Calculations on amorphous SiO2/largely crystalline HfO2 with an oxide layer of 50% Dy and 50% P with r2SCAN (remark: a learned potential made the glass) yield a ΔV_T of -0.204 V, an added thickness of 3.204 Å and an energy per cation relative to the crystalline oxide of -0.673 eV.